First-principles data

rock-salt HfC (space group Fm3̄m, no. 225), at 4 GPa by PET-OMAD-S (machine-learned potential) => bulk modulus K 247 GPa; vs observed: HfC (Fm-3m) at ambient pressure: bulk modulus = 241 GPa (298 K)
antifluorite Mg₂Si, -1.2% uniaxial strain along [111] by PBEsol => energy relative to the unstrained structure 1.075 meV/atom, σ (uniaxial, tension positive) -1.346 GPa